Calculated properties

* Ni6GaSn [P-6m2, No. 187], +1.2% (0001) biaxial strain: PBE E_strain 2.835 meV per atom, average in-plane stress (tensile positive) 3.453 GPa
* Ge3Si11 [R3m, No. 160], uniaxial strain ε = +0.5% along [0001]: Tersoff (force field) E_strain 0.261 meV per atom, σ (uniaxial, tension positive) 0.815 GPa
* BeO [P42/mnm], -1% biaxial strain in the (001) plane: PBE E_strain 1.884 meV per atom, average in-plane stress (tensile positive) -4.138 GPa
* HfSSe [P2/m], +3% biaxial strain in the (100) plane: PBE+D3(BJ) (remark: doubtful) E_strain 18.38 meV per atom
* Ti3HfCN3 [R3m], +4.5% biaxial strain in the (0001) plane, other dimensions held: PET-OMAD-S (machine-learned potential) E_strain 67.46 meV per atom, average in-plane stress (tensile positive) 21.89 GPa
* Mg3PAs [Pmm2, No. 25], +2% (001) biaxial strain: PBEsol E_strain 6.196 meV per atom, average in-plane stress (tensile positive) 2.138 GPa
* ScZnInO4 [R3m], -2.4% uniaxial strain along [11-20]: PBEsol E_strain 3.369 meV per atom, σ (uniaxial, tension positive) -3.612 GPa
* CoNi3GeSi3 [Pm], +2.4% biaxial strain in the (001) plane: MACE-MPA-0 (machine-learned potential) E_strain 10.22 meV per atom, average in-plane stress (tensile positive) 5.281 GPa
* Mo3S4Te2, sheet, -1.6% uniaxial strain along a shortest lattice vector: Stillinger-Weber (force field) E_strain 2.042 meV per atom, uniaxial stress as force per unit width (positive for tension) -1.321 N/m
* CaMg4Y [P-6m2, No. 187], +1.6% (0001) biaxial strain: r2SCAN (remark: doubtful: it includes the strain energy of another functional's geometry) E_strain 0.576 meV per atom
* TaSF2 [P4/mmm, No. 123], +2% (001) biaxial strain: PET-MAD-S 1.6 (machine-learned potential) E_strain 12.34 meV per atom, average in-plane stress (tensile positive) 4.906 GPa
* InGaAsSb [Pm, No. 6], -3% (010) biaxial strain: PBEsol E_strain 16.83 meV per atom, average in-plane stress (tensile positive) -3.154 GPa
* InGa3N4 [Amm2], -1% biaxial strain in the (010) plane: GFN1-xTB (tight binding) E_strain 1.495 meV per atom, average in-plane stress (tensile positive) -1.785 GPa
* Fe2CoPd [P4/mmm, No. 123], -2.4% (001) biaxial strain: EAM (force field) E_strain 2.109 meV per atom, average in-plane stress (tensile positive) -1.346 GPa
* HfSnSSe3, two-dimensional crystal, biaxial in-plane strain ε = +3%: PET-OMat-S (machine-learned potential) E_strain 12.82 meV per atom, mean in-plane stress (σ_xx + σ_yy)/2 (negative in compression) 1.488 N/m
* Ga2TeSe, two-dimensional crystal, biaxial in-plane strain ε = +3%: r2SCAN E_strain 14.73 meV per atom, mean in-plane stress (σ_xx + σ_yy)/2 (negative in compression) 2.338 N/m
* Ni3CuAl4 [R-3m, No. 166], (0001) biaxial strain, ε_∥ = +2%, ε_⊥ = 0: SevenNet-l3i5 (machine-learned potential) E_strain 10.55 meV per atom, average in-plane stress (tensile positive) 6.544 GPa
* FePtPdNi [Pmmm, No. 47], -1.2% (010) biaxial strain: EAM (force field) E_strain 2.163 meV per atom, average in-plane stress (tensile positive) -2.297 GPa
* Mn3AuZn2 [Cmmm], -0.8% uniaxial strain along [001]: MACE-MPA-0 (machine-learned potential) E_strain 0.163 meV per atom, σ (uniaxial, tension positive) -0.429 GPa
* Hf2S3Se, sheet, +1.5% uniaxial strain in its plane, at right angles to a shortest lattice vector: PBE E_strain 1.909 meV per atom, uniaxial stress as force per unit width (positive for tension) 1.096 N/m
* ZnCdSSe [Pm, No. 6], uniaxial strain ε = -2% along [010]: Stillinger-Weber (force field) E_strain 2.751 meV per atom, σ (uniaxial, tension positive) -1.818 GPa
* BaTiO3 [Amm2, No. 38], uniaxial strain ε = +3% along [010]: PBE E_strain 5.113 meV per atom, σ (uniaxial, tension positive) 4.148 GPa
* SiO2 [Fddd, No. 70], uniaxial strain ε = +0.5% along [100]: BKS (force field) E_strain 0.148 meV per atom, σ (uniaxial, tension positive) 0.694 GPa
* Mo4S3Se4Te [Pm, No. 6], uniaxial strain ε = +1% along [010]: GFN1-xTB (tight binding) (remark: doubtful: it relaxed to a cell whose proportions differ from the given one's by over 8%) E_strain 0.718 meV per atom, σ (uniaxial, tension positive) 1.211 GPa
* hcp Tc, uniaxial strain ε = +1.2% along [1-100]: PET-OMAD-S (machine-learned potential) E_strain 1.110 meV per atom, σ (uniaxial, tension positive) 1.251 GPa
* CuAu-ordered AlGaAs2, +1.5% (110) biaxial strain: r2SCAN E_strain 3.796 meV per atom, average in-plane stress (tensile positive) 1.741 GPa
* VZn2Al [P4/mmm], -3% biaxial strain in the (100) plane: PET-MAD-S 1.6 (machine-learned potential) E_strain 17.77 meV per atom, average in-plane stress (tensile positive) -7.556 GPa
* SnSi11 [C222, No. 21], -0.75% (001) biaxial strain: PET-MAD-S 1.6 (machine-learned potential) E_strain 0.943 meV per atom, average in-plane stress (tensile positive) -1.216 GPa
* GeSi5N8 [Pm, No. 6], (001) biaxial strain, ε_∥ = +1.5%, ε_⊥ = 0: PET-OMat-S (machine-learned potential) E_strain 7.725 meV per atom, average in-plane stress (tensile positive) 7.340 GPa
* Si5C4Ge [Imm2, No. 44], under uniaxial strain of -3% in the [010] direction, other dimensions fixed: PET-OMat-S (machine-learned potential) E_strain 12.51 meV per atom, σ (uniaxial, tension positive) -11.58 GPa
* rhombohedral WS2, -3% (0001) biaxial strain: GFN1-xTB (tight binding) E_strain 24.45 meV per atom, average in-plane stress (tensile positive) -8.109 GPa
* CoCuAl3 [P3m1, No. 156], -1% (11-20) biaxial strain: CHGNet 0.3.0 (machine-learned potential) E_strain 1.225 meV per atom, average in-plane stress (tensile positive) -1.411 GPa